| Formula | Symmetry | System | Functional | Remark | Total spin-up minus spin-down population of the Ga atoms [electrons] | Total spin-up minus spin-down population of the N atoms [electrons] | Total spin-up minus spin-down population of the Zn atoms [electrons] |
|---|---|---|---|---|---|---|---|
| wurtzite GaN | P63mc | Zn substituting for Ga neighboring Zn substituting for Ga, q = 0, S = 1, approx. Cs point group | r²SCAN on HSE06 geometries | probably depends on the cell's size | -0.06 | 1.95 | 0.10 |